DFT results

Si(111) with one F on each top Si atom, etch step (*Si)3Si• + SF4(g) → (*Si)3SiF + SF3(g) (the dangling bond taking F from SF4), 1.15 nm² surface cell by rev-vdW-DF2//r2SCAN+rVV10 (remark: r2SCAN+rVV10 missed its lab check on barriers; semilocal DFT tends to lower or remove radicals' barriers) -> activation barrier (from the adsorbed state) 0.04 eV, transition-state energy (relative to the separated reactants) -0.26 eV, reverse barrier (from the adsorbed products) 1.53 eV, overall barrier (largest rise from any state to a later one, desorption included) 0.13 eV
hydroxylated (101) surface of α-cristobalite SiO2, 4.9 OH nm⁻², all single silanols, reaction O-SiH(NMe2)2* + N2O → O-Si(NMe2)2(OH)* + N2 (oxidant's insertion; following O-H* + SiH(NMe2)3 → O-SiH(NMe2)2* + HNMe2; the grafted Si is bonded to one O of the surface), 1.63 nm² surface cell by HSE06-D3(BJ)//r2SCAN+rVV10 (remark: not checked against measurements) -> activation barrier (from the adsorbed state) 2.25 eV, transition-state energy (relative to the separated reactants) 1.94 eV, reverse barrier (from the adsorbed products) 6.19 eV, overall barrier (largest rise from any state to a later one, desorption included) 2.25 eV